{"compound": "aqueous-phase scission of the yttrium–oxygen bond in Y(OH)F(H2O)-OY(OH)2(H2O) (a molecular model for Y2O3) by the F⁻ ion", "system": "1 M etchant, 3 more waters treated explicitly, bond from the metal to the incoming group forms first", "method": "PBE0-D3(BJ)/SMD//B3LYP-D4", "remark": "this method missed its lab check; the change with temperature is unreliable; the metal has fewer neighbors than in many solids, so may react far more easily than its film; the metal may hold too few waters; ωB97M-V's barriers on metals are below measured ones; forms with a further bridge, which can be much lower, were left out", "log10 of the reaction rate per bond in 1/s from the Eyring equation at 80 °C with 1 M etchant": 7.5}
{"compound": "aqueous oxidation of the Si-H bond of Si(OSiH3)3-H (a cluster model of silicon's native oxide) by HOCl", "system": "extra explicit H2O: 3, etchant: 1 mol/L, reaction type: multistep oxidation", "method": "r2SCAN-D4/SMD//B3LYP-D4", "remark": "this method missed its lab check; the change with temperature is unreliable", "log10 of the reaction rate per bond in 1/s from the Eyring equation at 80 °C with 1 M etchant": 0.9}
{"compound": "Ga(OH)2(H2O)–AsH2 + H2O (aqueous Ga–As cleavage, GaAs cluster model)", "system": "hydrolytic cleavage in neat water with 2 additional explicit waters", "method": "r2SCAN-D4/SMD//B3LYP-D4", "remark": "this method missed its lab check; the change with temperature is unreliable; the metal has fewer neighbors than in many solids, so may react far more easily than its film; the metal may hold too few waters; ωB97M-V's barriers on metals are below measured ones", "log10 of the Eyring rate constant per bond (s⁻¹) in pure water at 80 °C": 3.0, "log10 of the Eyring rate constant per bond (s⁻¹) in pure water at 160 °C": 3.2}
{"compound": "ethylenediamine-assisted hydrolysis of the Si–O bond in Si(OH)2F-OSi(OH)3 (SiO2 cluster model) in aqueous solution", "system": "3 added explicit waters, c(etchant) = 1 mol/L, along the associative path", "method": "ωB97M-V/C-PCM//B3LYP-D4", "remark": "this method missed its lab check; the change with temperature is unreliable", "log10 of the reaction rate per bond in 1/s from the Eyring equation at 80 °C with 1 M etchant": 7.6}
{"compound": "hydrolytic scission of the Si–O bond of Si(CH3)3–OSiH3, a molecular model of low-k organosilicate glass, promoted by ethylenediamine (EDA) in water", "system": "3 added explicit waters, c(etchant) = 1 mol/L, along the associative path", "method": "r2SCAN-D4/SMD//B3LYP-D4", "remark": "this method missed its lab check; the change with temperature is unreliable", "log10 of the reaction rate per bond in 1/s from the Eyring equation at 80 °C with 1 M etchant": -1.3}
{"compound": "the aqueous cleavage of the Si-Si bond of Si(SiH3)F2-SiH3 (a cluster model of silicon) by HF", "system": "no further explicit waters, etchant at 1 mol/L, direct path with no adduct", "method": "PBE0-D3(BJ)/SMD//B3LYP-D4", "remark": "this method missed its lab check; the change with temperature is unreliable", "log10 of the reaction rate per bond in 1/s from the Eyring equation at 80 °C with 1 M etchant": -12.0}
{"compound": "wet-chemical oxidation of the Si-H bond in a Si(GeH3)(SiH3)2-H cluster representing SiGe by aqueous HO2⁻", "system": "extra explicit H2O: 3, etchant: 1 mol/L, reaction type: multistep oxidation", "method": "ωB97M-V/C-PCM//B3LYP-D4", "remark": "this method missed its lab check; the change with temperature is unreliable; probably too high, as this functional overestimates saddles with a long O-O bond", "log10 of the reaction rate per bond in 1/s from the Eyring equation at 80 °C with 1 M etchant": -1.3}
{"compound": "aqueous cleavage of the Si-Si bond of SiH2(OH)-SiH2CH3 (a cluster model of carbon-doped silicon) by F⁻", "system": "3 added explicit waters, c(etchant) = 1 mol/L, along the associative path", "method": "r2SCAN-D4/SMD//B3LYP-D4", "remark": "this method missed its lab check; the change with temperature is unreliable", "log10 of the reaction rate per bond in 1/s from the Eyring equation at 80 °C with 1 M etchant": -0.7}
{"compound": "the aqueous cleavage of the In-P bond of In(OH)2(H2O)-PH2 (a cluster model of InP) by HF", "system": "no further explicit waters, etchant at 1 mol/L, a path on which the metal first binds the new group", "method": "DLPNO-CCSD(T)/CBS//B3LYP-D4 plus ωB97M-V/SMD solvation", "remark": "this method missed its lab check; the change with temperature is unreliable; the metal has fewer neighbors than in many solids, so may react far more easily than its film; the metal may hold too few waters; ωB97M-V's barriers on metals are below measured ones", "log10 of the reaction rate per bond in 1/s from the Eyring equation at 80 °C with 1 M etchant": -2.9}
{"compound": "reaction of HF with InCl2(H2O)–NH2 (model compound for InN) that cleaves the In–N linkage in aqueous solution", "system": "1 M etchant, 3 more waters treated explicitly, bond from the metal to the incoming group forms first", "method": "r2SCAN-D4/SMD//B3LYP-D4", "remark": "this method missed its lab check; the change with temperature is unreliable; the metal has fewer neighbors than in many solids, so may react far more easily than its film; the metal may hold too few waters; ωB97M-V's barriers on metals are below measured ones", "log10 of the reaction rate per bond in 1/s from the Eyring equation at 80 °C with 1 M etchant": 4.0}
{"compound": "Si-O scission by HO2⁻(aq) (no O-O scission in the anion, SiO2 modeled as the cluster SiF3-OSiH3)", "system": "3 added explicit waters, c(etchant) = 1 mol/L, along the associative path", "method": "LC-ωPBE-D3(BJ)/SMD//B3LYP-D4", "remark": "this method missed its lab check; the change with temperature is unreliable", "log10 of the reaction rate per bond in 1/s from the Eyring equation at 80 °C with 1 M etchant": 4.1}
{"compound": "Ge(GeH3)(SiH3)(OH)-GeH3/HF2⁻ etch reaction (SiGe cluster model, Ge-Ge bond breaking, aqueous)", "system": "explicit solvation by 3 extra waters, 1 molar etchant, direct channel, not via an adduct", "method": "LC-ωPBE-D3(BJ)/SMD//B3LYP-D4", "remark": "this method missed its lab check; the change with temperature is unreliable; ωB97M-V's barriers for Ge and SiGe are far above those from measured etch rates", "log10 of the reaction rate per bond in 1/s from the Eyring equation at 80 °C with 1 M etchant": -12.8}
{"compound": "bond-breaking attack by aqueous F⁻, with NH4⁺ present, on the Si–C bond of the low-k SiOCH model cluster Si(OH)3–CH3", "system": "associative mechanism, 3 additional explicit waters, preformed etchant complex at 1 mol/L", "method": "ωB97M-V/C-PCM//B3LYP-D4", "remark": "this method missed its lab check; the change with temperature is unreliable", "log10 of the Eyring rate constant per bond (s⁻¹) at 80 °C and 1 M preassociated etchant": -12.7}
{"compound": "aqueous cleavage of the Si-N bond of SiF3-N(SiH3)2 (a cluster model of silicon nitride) by water (helped by NH4⁺)", "system": "3 added explicit waters, c(etchant) = 1 mol/L, along the associative path", "method": "PBE0-D3(BJ)/SMD//B3LYP-D4", "remark": "this method missed its lab check; the change with temperature is unreliable; ωB97M-V's Si-N barriers are far below those from measured etch rates", "log10 of the reaction rate per bond in 1/s from the Eyring equation at 80 °C with 1 M etchant": 4.7}
{"compound": "aqueous cleavage of the Si-N bond of SiF3-NHSiH3 (a cluster model of silicon nitride) by acetic acid", "system": "3 added explicit waters, c(etchant) = 1 mol/L, along the associative path", "method": "PBE0-D3(BJ)/SMD//B3LYP-D4", "remark": "this method missed its lab check; the change with temperature is unreliable; ωB97M-V's Si-N barriers are far below those from measured etch rates", "log10 of the reaction rate per bond in 1/s from the Eyring equation at 80 °C with 1 M etchant": 6.5}
{"compound": "the aqueous cleavage of the Si-Si bond of SiH2(SiH3)-SiH3 (a cluster model of silicon) by HF2⁻", "system": "3 further explicit waters, etchant at 1 mol/L, associative path", "method": "DLPNO-CCSD(T)/CBS//B3LYP-D4 plus ωB97M-V/SMD solvation", "remark": "this method missed its lab check; the change with temperature is unreliable; rough, as its top isn't a saddle", "log10 of the reaction rate per bond in 1/s from the Eyring equation at 80 °C with 1 M etchant": -6.1}
{"compound": "aqueous SiH(SiH3)2-H + OH⁻ reaction (Si-H cleavage, Si cluster model)", "system": "3 added explicit waters, c(etchant) = 1 mol/L, along the associative path", "method": "r2SCAN-D4/SMD//B3LYP-D4", "remark": "this method missed its lab check; the change with temperature is unreliable", "log10 of the reaction rate per bond in 1/s from the Eyring equation at 80 °C with 1 M etchant": 2.0}
{"compound": "aqueous cleavage of the Si-F bond of Si(SiH3)3-F (a cluster model of silicon after a halogen's etch) by HO2⁻ (keeping its O-O bond)", "system": "3 added explicit waters, c(etchant) = 1 mol/L, along the associative path", "method": "r2SCAN-D4/SMD//B3LYP-D4", "remark": "this method missed its lab check; the change with temperature is unreliable", "log10 of the reaction rate per bond in 1/s from the Eyring equation at 80 °C with 1 M etchant": 6.3}
{"compound": "aqueous cleavage of the Si-O bond of Si(OH)-O at a corner of the cage Si4O6, whose other corners bear H (a cluster model of SiO2) by HF with H3O⁺", "system": "associative mechanism, 3 additional explicit waters, preformed etchant complex at 1 mol/L", "method": "r2SCAN-D4/SMD//B3LYP-D4", "remark": "this method missed its lab check; the change with temperature is unreliable", "log10 of the Eyring rate constant per bond (s⁻¹) at 80 °C and 1 M preassociated etchant": 4.6}
{"compound": "aqueous cleavage of the Ge-F bond of [GeF5-F]²⁻ by OH⁻", "system": "3 more waters included explicitly, 1 mol dm⁻³ etchant, proceeds dissociatively", "method": "ωB97M-V/C-PCM//B3LYP-D4", "remark": "this method missed its lab check; the change with temperature is unreliable; continuum solvation is poor at so high a charge; rough, as its top isn't a saddle", "log10 of the reaction rate per bond in 1/s from the Eyring equation at 80 °C with 1 M etchant": -11.7}
{"compound": "Si–N bond cleavage by aqueous H2PO4⁻ in the silicon nitride cluster model Si(NHSiH3)2(OH)-NHSiH3", "system": "3 added explicit waters, c(etchant) = 1 mol/L, along the associative path", "method": "r2SCAN-D4/SMD//B3LYP-D4", "remark": "this method missed its lab check; the change with temperature is unreliable; ωB97M-V's Si-N barriers are far below those from measured etch rates", "log10 of the reaction rate per bond in 1/s from the Eyring equation at 80 °C with 1 M etchant": 4.4, "log10 of the reaction rate per bond in 1/s from the Eyring equation at 160 °C with 1 M etchant": 4.0}
{"compound": "HF-mediated Ge–O bond breaking with H3O⁺ participation in the oxidized-SiGe model compound Ge(OH)3-OSiH3 in water", "system": "associative mechanism, 3 additional explicit waters, preformed etchant complex at 1 mol/L", "method": "LC-ωPBE-D3(BJ)/SMD//B3LYP-D4", "remark": "this method missed its lab check; the change with temperature is unreliable", "log10 of the Eyring rate constant per bond (s⁻¹) at 80 °C and 1 M preassociated etchant": 4.3}
{"compound": "NH2O⁻ attack on a SiF3-OSiH3 cluster representing SiO2 with Si–O bond rupture in aqueous medium", "system": "3 added explicit waters, c(etchant) = 1 mol/L, along the associative path", "method": "r2SCAN-D4/SMD//B3LYP-D4", "remark": "this method missed its lab check; the change with temperature is unreliable", "log10 of the reaction rate per bond in 1/s from the Eyring equation at 80 °C with 1 M etchant": 5.1}
{"compound": "aqueous cleavage of the Hf-N bond of Hf(NH2)3-NHHf(NH2)3 (a cluster model of a nitrogen-rich nitride of Hf) by F⁻", "system": "1 M etchant, 3 more waters treated explicitly, bond from the metal to the incoming group forms first", "method": "ωB97M-V/C-PCM//B3LYP-D4", "remark": "this method missed its lab check; the change with temperature is unreliable; the metal has fewer neighbors than in many solids, so may react far more easily than its film; the metal may hold too few waters; ωB97M-V's barriers on metals are below measured ones; forms with a further bridge, which can be much lower, were left out", "log10 of the reaction rate per bond in 1/s from the Eyring equation at 80 °C with 1 M etchant": 8.5}